Calculated properties

- CsAlSe2 (cesium aluminum selenide) (C2/c): r²SCAN net magnetization 0.00 μB/atom
- Sc2Ni2SnSb (scandium nickel tin antimonide) (P-4m2): r²SCAN net magnetization 0.00 μB/atom
- BaZrMo2S6 (barium zirconium molybdenum sulfide) (P-6): r²SCAN net magnetization 0.00 μB/atom
- CaLaH5 (calcium lanthanum hydride) (R3m): r²SCAN net magnetization 0.00 μB/atom